First-principles data

* α-cristobalite SiO2(101) with 2.4 OSiMe3 and 2.4 OH per nm², band of the antisymmetric Si-O stretch of O bonded to two Si (the lower in wavenumber of 2 such; 3 modes per cell), 1.6 nm² cell: DFT (PBEsol) (remark: not checked against measurements; one of several forms of this termination) IR band intensity per simulation cell (electric field along the surface normal) 420 km/mol
* bare NiAl (110) substrate, O atom (bonded to S, and to Al and Ni of the surface) of intact adsorbed SO2, coverage 1.08 per nm²: RPBE ΔSCF on r2SCAN+rVV10 geometries (remark: its lab check passed, but had no case like this) oxygen 1s electron binding energy below the Fermi level after calibration against a single experimental peak 530.90 eV
* Ga on S's site in free-standing monolayer 2H-WS2: r2SCAN+rVV10 (remark: such values missed their lab check) charge-state transition level (+/0) referenced to the VBM 0.55 eV, charge-state transition level (+/0) under the CBM 1.42 eV, CTL (+1/0) w.r.t. vacuum -5.40 eV, charge-state transition level (0/-) referenced to the VBM 1.59 eV, charge-state transition level (0/-) under the CBM 0.38 eV, CTL (0/-1) w.r.t. vacuum -4.36 eV
* the reaction C2H2* → 2 CH* on Ir(111) precovered with 3.9 C per nm², 1.03 nm² cell: harmonic transition-state theory on r2SCAN+rVV10//rev-vdW-DF2 (remark: the same calculation in rev-vdW-DF2 missed its lab check on clean surfaces' barriers; the search may have missed a lower arrangement of the layer; the barrier may be far too high, as the top wasn't joined to the reactant; no saddle, as the path falls straight to the products) lg(k_fwd/s⁻¹) at 200 °C 4.3, lg(k_fwd/s⁻¹) at 300 °C 5.8, lg(k_fwd/s⁻¹) at 400 °C 6.8, log10 of the reverse rate constant in s⁻¹ at 300 °C, per site at unit coverages 3.3
* Cu [No. 225], freestanding nanowire (growth direction [110], diameter 0.76 nm), 10 atoms per repeat: PBEsol on rescaled r2SCAN geometries g(EF), electronic density of states per atom at the Fermi level 0.329 states/(eV atom)
* CHNH₂* fragmentation step giving NH₂* + CH* on an Ru(101̄5) slab: optB88-vdW//rev-vdW-DF2 (remark: not checked against measurements) energy of reaction with all species adsorbed separately -1.14 eV
* amorphous Al₂O₃ with 7.2×10¹⁴ OH/cm², reaction O-[C4H12NSi]* + MoOF4 → O-MoOF3* + [C4H12NSi]F at a full inhibitor layer of bis(dimethylamino)dimethylsilane (bound by SiMe2(NMe2)2 + H* → SiC4H12N* + C2H7N; 1.8 per nm²), 1.11 nm² cell: rev-vdW-DF2//r2SCAN+rVV10 (remark: not checked against measurements; from a constrained structure, not a true saddle; one patch of a glass that a learned potential made; other bonds change too; the slab has a lower form) ETS − E(separated reactants) 0.43 eV, ΔE‡ (from the adsorbed state) 1.49 eV
* the gas-phase ligand exchange Ir(Me-amd)(CO)2 + BH3 → IrH(CO)2 + BH2N(C(CH3)(NCH3))(CH3), Me-amd: N,N'-dimethylacetamidinate: PW6B95-D3(BJ)//ωB97X-D3(BJ) (remark: not checked against measurements) molar reaction enthalpy ΔrH at T = 298 K 17.2 kJ mol⁻¹
* β-Ga2O3 [C2/m], Cr on Ga's site, on the Ga site with 4 O neighbours at a mean 1.84 Å, net spin 1 μB at charge +2 and 2 μB at charge +1, in a metastable form at charge +1: DD-r2SCAN (remark: such values missed their lab check) 0 K emission peak width (FWHM) for capture of a CBM electron by the +2 charge state 0.64 eV
* regular Si-O bond near the a-La₂O₃/a-SiO₂ interface, 2.7 Å into the amorphous SiO2 from interface 1, total charge 0, reaction: Si-O + a free H atom → Si• + H-O: hybrid DFT (HSE06) (remark: one path at one site in one model; an end point may not be fully relaxed; may include a change elsewhere in the stack; more than one step, with one saddle converged; the path dips below its end; not checked against measurements) reverse activation energy 0.35 eV
* AlClI₂ on Al-terminated Al₃Ti(110): r2SCAN+rVV10//rev-vdW-DF2 (remark: the same calculation in rev-vdW-DF2 missed its lab check on binding energies; some starts fell apart, so it may be short-lived) Gibbs adsorption energy within the harmonic approximation at 200 °C and 10 Pa -1.02 eV, Gibbs adsorption energy within the harmonic approximation at 300 °C and 10 Pa -0.74 eV, Gibbs adsorption energy within the harmonic approximation at 400 °C and 10 Pa -0.48 eV
* Co [Fm-3m], Ir on Co's site: RPBE (remark: this method missed its lab check) relaxation volume ΔV_rel 4.5 Å3, biaxial strain coefficient of the formation energy, (111) plane, tensile strain positive -77 meV/%, strain coefficient of the formation energy for uniaxial stress along [100], tension positive -14 meV/%
* P2O5-SiO2 glass with an atomic ratio Si:P of 8:1 (model composition Si₃₂P₄O₇₄), reaction P=O + HF → P(F)-OH of one molecule with one P=O bond, lowest found in a search over such bonds: r2SCAN on r2SCAN+rVV10 geometries (remark: the same calculation in r2SCAN+rVV10 missed its lab check on reaction energies; the glass is a bond-switching model) energy of reaction from the separated gas molecule and glass, negative when energetically favored -0.32 eV
* SiMeCl3 adsorbed on bare anatase TiO2(101), coverage 0.86 per nm², intact: r2SCAN+rVV10 (remark: at best metastable, as a reacted form is lower in r2SCAN+rVV10) q_ads (Bader, net) 0.05 e, adsorption-induced vacuum level shift -0.41 eV
* decomposition of surface-bound AlCl₃ to surface-bound AlCl₂ and chlorine adatom on Rh(211): r2SCAN+rVV10//rev-vdW-DF2 (remark: the same calculation in rev-vdW-DF2 missed its lab check; it probably has a faster way to split; the slab's lower magnetic state isn't used) activation barrier relative to the adsorbed reactant 0.02 eV, apparent activation energy relative to the gas-phase reactant -3.52 eV
* amorphous InGaZnO4, O atom (bonded to 3 In and 1 Ga; 2.28 Å from the defect) at an O vacancy (charge +2; the missing O was bonded to 3 In and 1 Ga; nearest metals Ga at 2.1 Å, In at 2.3 Å, In at 2.4 Å, In at 2.5 Å and Zn at 3.1 Å): DFT (r2SCAN) (remark: such values missed their lab check; a learned potential made the glass; includes a lasting rearrangement of the glass) C_Q (e²qQ/h) of ¹⁷O 3.09 MHz, electric-field-gradient (EFG) asymmetry η 0.84
* amorphous HfO2 between TaN(001) electrodes, model's 11 O atoms bonded to two Hf and one Ta in the amorphous HfO2 in a stack: PBEsol on r2SCAN geometries (remark: atoms' shifts narrowly missed their lab check; one small model of the interface; the shift's zero is unsure by a few tenths of an eV) average initial-state contribution to the O 1s binding-energy shift, measured from the mean line 3 to 5.5 Å into the amorphous HfO₂ from the metal -0.03 eV, min. initial-state O 1s BE shift vs. the mean BE in a-HfO₂, 3–5.5 Å from the metal -0.31 eV, upper end of the range of initial-state O 1s XPS shifts relative to the mean line 3 to 5.5 Å away from the metal in amorphous HfO₂ 0.17 eV
* MgCp2 adsorbed on β-Si3N4(0001) with 6.0 F and 6.0 NH per nm², coverage 0.67 per nm², intact: r2SCAN+rVV10 surface preparation energy (distortion to the adsorption geometry) 0.02 eV, adsorbate contribution to the deformation energy 0.01 eV, interaction energy between the deformed adsorbate and the deformed surface -0.56 eV, nonlocal dispersion component of E_ads -0.41 eV
* Mo growth on Mo(110) by thermal ALD with alternating pulses of Mo(acac)3 and O₂, doses: 10 Pa for 2 s then 100 Pa for 10 s, with 5 s purges, acac: acetylacetonate: a mean-field microkinetic model on rev-vdW-DF2 (worse than guessing on published processes) (remark: this model missed its lab check; the precursor already loosens a ligand as it lands; the model has no sink for the precursor's carbon, so any that stays limits growth; saturation is unsure, as dense layers rebuild the surface; no growth of Mo, with solid MoO2 favoured; that may be false, as this functional puts deposition too far uphill) net Mo deposition per ALD cycle at 100 °C 0.00 atoms/nm², net Mo deposition per ALD cycle at 200 °C 0.00 atoms/nm², net Mo deposition per ALD cycle at 300 °C 0.00 atoms/nm²
* c-Si, nearest-neighbor Cᵢ–S_Si pair, charge +1, spin 1/2, about Cs symmetry, nucleus: Si with 1 S at 2.26 Å and 3 Si at 2.32 to 2.38 Å, 3.25 Å from the atom with the most spin, mean of 2 alike: PBEsol on HSE06 geometries (remark: another electronic state than HSE06's; the isotropic part lacks core polarization) isotropic hyperfine interaction with the ²⁹Si nucleus -16.7 MHz, anisotropic part b of the silicon-29 hyperfine interaction (where A∥ = a + 2b) -1.46 MHz
* clean amorphous HfO₂, RuO4 adsorbed, 1.19 nm² cell: transition-state theory on r2SCAN+rVV10 (remark: one patch of a glass that a learned potential made) Arrhenius activation energy of molecular desorption at 250 °C 1.40 eV, log10 of the desorption prefactor of the molecularly adsorbed species in s⁻¹ at 250 °C 17.1, decadic logarithm of the molecular desorption rate constant in s⁻¹ at 150 °C 0.3, decadic logarithm of the molecular desorption rate constant in s⁻¹ at 250 °C 3.6, decadic logarithm of the molecular desorption rate constant in s⁻¹ at 350 °C 5.7, decadic logarithm of the molecular desorption rate constant in s⁻¹ at 450 °C 7.3
* Li adatom on free-standing 1H-WSe₂ monolayer with a WSe_3 vacancy cut from the upper face, one W removed with three of its Se neighbours, at the transition state for passing through: r2SCAN+rVV10 E_def(sheet) 0.61 eV
* InP (F-43m) with Si on 6.25% of the In sites (1.2×10²¹ cm⁻³), periodic array of neutral dopants, at the undoped r2SCAN+rVV10 lattice, no spin-orbit coupling: DFT (r2SCAN) (remark: not checked against measurements) band velocity renormalization v/v_undoped at the Fermi surface (corrected for Brillouin-zone folding) 0.95, Fermi-surface spectral weight of the unfolded band 74 %, site-projected band weight on Si (Fermi surface) 7.5 %, fraction of the band on the replaced host atom prior to doping, at the Fermi surface 3.7 %
* gaseous Mo(NMe2)3⁻, triplet, anion of: tris(dimethylamido)molybdenum: ωB97M-V//ωB97X-D3(BJ) quintet-state electronic energy with respect to the triplet state 0.41 eV
* Hf₃P₂ [No. 62], r2SCAN structure, axes b < c < a: DFT (PBEsol) ρ₀λ product along a (constant mean free path approximation) 28.3 ×10⁻¹⁶ Ω m², ρλ along the b axis at constant λ 29.8 ×10⁻¹⁶ Ω m², (ρ₀λ)_c, constant mean free path 24.3 ×10⁻¹⁶ Ω m², ρ0λ from the directionally averaged conductivity in the constant-mean-free-path approximation 27.3 ×10⁻¹⁶ Ω m²
* amorphous In-Zn oxide (In:Zn = 1:5), Zn atom (bonded to 4 O; 2.95 Å from the defect) at an O vacancy (charge 0; the missing O was bonded to 4 Zn; nearest metals Zn at 1.7 Å, Zn at 1.9 Å, Zn at 2.1 Å, Zn at 2.8 Å and Zn at 2.9 Å): LAK on r2SCAN geometries (remark: such values missed their lab check; a learned potential made the glass; it may ionize in a larger cell) C_Q(⁶⁷Zn) 16.3 MHz
* magnesium and titanium co-doped Al₀.₆₇Sc₀.₃₃N, hexagonal BN-like polymorph with planarity enforced, 8.33% and 8.33% of cation sites respectively, stress-free, one quasi-random Al24Sc16Ti4Mg4N48 cell: DFT (PBEsol) (remark: not checked against measurements) a lattice parameter 3.469 angstrom, c 4.295 angstrom
* bare GaAs (110) substrate: PBEsol ΔSCF on r2SCAN+rVV10 geometries (remark: its calibration, in a metal, may not carry over) binding energy Eb of the 2p3/2 level of interior gallium approximately 4 Å deep (with respect to the vacuum level, aligned to one measured peak) 1121.66 eV, binding energy Eb of the 3d5/2 level of interior arsenic approximately 4 Å deep (with respect to the vacuum level, aligned to one measured peak) 45.76 eV
* vacuum-separated ZrO₂ (001) slab containing 6 cation planes and constructed from the tetragonal structure (space group P42/nmc), indexed on a 3.6 × 3.6 × 5.2 Å cell, with 3 H2O taken up on each face per 26 Å² cell: PBEsol on r2SCAN+rVV10 geometries (remark: not checked against measurements) bulk energy of the parent phase with respect to monoclinic P21/c bulk 78.7 meV per cation
* SiH2F2 adsorbed on Ni-terminated δ-Ni2Si(100) (axes b < a < c): RPBE//rev-vdW-DF2 (remark: the same calculation in rev-vdW-DF2 missed its lab check) adsorption energy, with more negative values meaning stronger binding -1.15 eV, ΔE_form with HF, SiH₄ and H₂ gases as the energy reference -3.37 eV
* the aqueous cleavage of the Si-O bond of Si(OH)3-OSi(OH)3 (a cluster model of SiO2) by HF with HCl, 3 further explicit waters, etchant at 1 mol/L, its parts already together, associative path: ωB97M-V/SMD//B3LYP-D4 (remark: this method missed its lab check; in ωB97M-V/SMD it lies below a neighboring minimum, so is no barrier from that side) relative free energy of the second transition structure (H transfer) at 25 °C, with the sum of the isolated reactants set to zero 24.3 kJ mol⁻¹
* aqueous half-reaction [CrO3Cl]⁻ + 2 H2O + 3 H⁺ + 3 e⁻ ⇌ [CrCl(OH)3(H2O)2]⁻: r2SCAN-D4/SMD//B3LYP-D4 with 12 explicit outer waters (remark: the method's mean absolute error on like measurements is 0.30 V) standard reduction potential vs. SHE 0.83 V